First-principles data

PBEsol on HSE06 geometries predicts that a Zn$_{\mathrm{Ga}}$-Si$_{\mathrm{Ga}}$ pair in monoclinic GaInO$_4$Zn (space group P2/m, No. 10) (Ga and Zn ordered in rows, charge +1, spin 1/2, about C1 symmetry, nucleus: Zn with 4 O at 1.94 to 1.99 Å, 2.5 Å from the atom with the most spin) has a quadrupole coupling eQVzz/h of ⁶⁷Zn of -7.21 MHz and a net spin on the atom (in its Voronoi cell) of 0.035 electrons.

PBEsol on HSE06 geometries predicts that Sb$_{\mathrm{Zn}}$ in OZn (charge +2, spin 1/2, about C3v symmetry, nucleus: Zn with 4 O at 1.93 to 2.08 Å, 3.35 Å from the atom with the most spin, mean of 6 alike) (remark: this charge is never the stable one) has a quadrupole coupling eQVzz/h of ⁶⁷Zn of 21.7 MHz and a net spin on the atom (in its Voronoi cell) of 0.005 electrons.

r2SCAN on HSE06 geometries predicts that Zn on Si's site next to interstitial F in diamond cubic Si (space group Fd-3m) (charge +1, spin 1, about Cs symmetry, nucleus: Zn with 1 F at 2.09 Å and 3 Si at 2.42 to 2.44 Å, part of the defect, 2.44 Å from the atom with the most spin) (remark: the ground state is unsure; not fully relaxed; sensitive to the k-mesh) has a quadrupole coupling eQVzz/h of ⁶⁷Zn of 31.1 MHz and a net spin on the atom (in its Voronoi cell) of 0.194 electrons.